At the AK13 level, In3Ga4P4As3 (space group R3m) shows an average electron effective mass of 0.13 m₀.
According to PBEsol, NaNCO (space group R3m) (external pressure of 2.5 GPa) has an average electron effective mass of 0.63 m₀.
According to PBEsol, Al₆P₂AsSb₃ (space group P3m1) (remark: doubtful: the gap is so narrow that the bands may be inverted) has an average electron effective mass of 0.37 m₀.
According to PBEsol, Be₂Zn₂STe₃ (space group Pmm2) has an average electron effective mass of 0.31 m₀.
According to HSE06, NaLiK₂S₂ (space group C2) has an average electron effective mass of 0.32 m₀.
At the HSE06 level, Ga₂Al₃PAs₄ (space group R3m) shows an average electron effective mass of 0.34 m₀.
At the r2SCAN level, Ca₃PbGa₄O₁₀ (space group P1) shows an average electron effective mass of 0.43 m₀.
According to HSE06, Sc2Te3 (space group R-3c) has an average electron effective mass of 0.62 m₀.